Calculated properties

Calculations on a full inhibitor layer of C6H6 (bound by C6H6 → C6H6*) on bare Ru(0001) surface (lateral cell area 1.57 nm², 2.5 molecules per square nanometre) with r2SCAN+rVV10 yield an average length of the C–Ru bonds anchoring the molecules to the surface of 2.24 Å, a mean Bader charge of the largest adsorbed fragment of a molecule of -0.59 e and a supercell dipole moment change from the uninhibited surface, positive when the positive end points to the vacuum of 1.38 e Å.